With r²SCAN, we obtain for Hf₃Pd₁₂Zn [P4/mmm] a volume of 15.5 Å³/atom.
With r²SCAN+rVV10, we obtain for LaGaTeO6 [P-31c] a shear modulus of 60 GPa and an elastic modulus of 159 GPa.